Ca4Pd4ZnCd [C2/m]; DFT (r2SCAN); crystal density: 5.782 g cm⁻³; ⟨dNN⟩: 2.767 Å; lattice parameter a: 7.238 Å; unit cell dimension b: 8.711 Å; cell length c: 7.246 Å; β (conventional cell): 106.2 °
AlZn3 [R-3m, No. 166]; DFT (r2SCAN); crystal density: 6.229 g cm⁻³; ⟨dNN⟩: 2.730 Å; average distance from the Zn site to its 12 nearest neighbors: 2.761 Å
GePtTi [P-62m, No. 189]; DFT (r2SCAN); crystal density: 11.15 g cm⁻³; ⟨dNN⟩: 2.551 Å; lattice parameter a: 6.556 Å; cell length c: 3.787 Å; average distance from the Pt site to its 4 nearest neighbors: 2.505 Å
ZrMoSe4 [C2/m]; r2SCAN+rVV10; crystal density: 5.887 g cm⁻³; ⟨dNN⟩: 2.608 Å; lattice parameter a: 13.71 Å; unit cell dimension b: 3.725 Å; cell length c: 6.226 Å; β (conventional cell): 116.8 °
Nb2S5 [C2/m, No. 12]; DFT (r2SCAN); crystal density: 2.734 g cm⁻³; ⟨dNN⟩: 2.289 Å; lattice parameter a: 9.673 Å; unit cell dimension b: 8.351 Å; cell length c: 6.499 Å; β (conventional cell): 126.8 °
B5In2Sb7 [R3m, No. 160]; DFT-PBEsol; crystal density: 6.281 g cm⁻³; ⟨dNN⟩: 2.405 Å; lattice parameter a: 3.664 Å; cell length c: 77.48 Å; average distance from the B site to its 4 nearest neighbors: 2.252 Å
TiIrGeSi [Cmmm]; DFT (r2SCAN); crystal density: 9.808 g cm⁻³; ⟨dNN⟩: 2.606 Å; lattice parameter a: 6.258 Å; unit cell dimension b: 12.78 Å; cell length c: 2.885 Å; average distance from the Ti site to its 13 nearest neighbors: 2.825 Å
Cs3RbTl2In2Te4 [Pm]; DFT (r2SCAN); crystal density: 5.042 g cm⁻³; ⟨dNN⟩: 3.311 Å; lattice parameter a: 6.541 Å; unit cell dimension b: 4.865 Å; cell length c: 16.90 Å; β (conventional cell): 90.02 °
MgMn3AuSn [R3m]; DFT (r2SCAN) (remark: not the ground state; doubtful); crystal density: 9.370 g cm⁻³; ⟨dNN⟩: 2.514 Å; lattice parameter a: 4.752 Å; cell length c: 13.72 Å; average nearest-neighbor distance around Mn (CN = 6): 2.470 Å; average nearest-neighbor distance around Au (CN = 6): 2.667 Å
TiRhCuAl [F-43m]; DFT (r2SCAN); crystal density: 7.250 g cm⁻³; ⟨dNN⟩: 2.618 Å; lattice parameter a: 6.046 Å; average distance from the Al site to its 8 nearest neighbors: 2.618 Å
Mo2RhV3 [P4/mmm, No. 123]; DFT (r2SCAN); crystal density: 8.795 g cm⁻³; ⟨dNN⟩: 2.614 Å; lattice parameter a: 3.045 Å; cell length c: 9.114 Å; average distance from the V site to its 14 nearest neighbors: 2.810 Å
AlSiTe3 [P-31m, No. 162]; r2SCAN+rVV10; crystal density: 4.986 g cm⁻³; ⟨dNN⟩: 2.530 Å; lattice parameter a: 6.863 Å; cell length c: 7.150 Å; average distance from the Si site to its 4 nearest neighbors: 2.453 Å
OZn [F-43m, No. 216], uniaxially strained by -1.2% along [001]; hybrid DFT (HSE06); crystal density: 5.673 g cm⁻³; ⟨dNN⟩: 1.978 Å; minimum first-shell distance around O: 1.978 Å; distance from oxygen to the furthest atom in its first coordination sphere: 1.978 Å; mean transverse normal strain: 0.513 %; vs expt.: unstrained OZn (phase not stated): density 5606 kg/m³ (hexagonal)
GaLaRh [C2/m, No. 12]; DFT (r2SCAN); crystal density: 8.034 g cm⁻³; ⟨dNN⟩: 2.634 Å; unit cell dimension b: 4.204 Å; cell length c: 7.276 Å; β (conventional cell): 124.8 °; average distance from the Rh site to its 10 nearest neighbors: 3.008 Å
CuRh3Sc2Si4 [C222, No. 21]; DFT (r2SCAN); crystal density: 6.277 g cm⁻³; ⟨dNN⟩: 2.465 Å; lattice parameter a: 5.565 Å; unit cell dimension b: 9.818 Å; cell length c: 5.564 Å; average nearest-neighbor distance around Rh (CN = 4): 2.356 Å
NbIrTiAl [F-43m]; DFT (r2SCAN) (remark: not the ground state); crystal density: 9.476 g cm⁻³; ⟨dNN⟩: 2.736 Å; lattice parameter a: 6.319 Å; average distance from the Ti site to its 8 nearest neighbors: 2.736 Å